DFT results

Ta2FeCoGeSb in I212121, orthorhombic
functional: HSE06
theoretical energy band gap: 1.25 eV

Zn2NiRe2TeO14 in P-31c, trigonal
functional: r2SCAN+rVV10
volume: 12.5 Å3/atom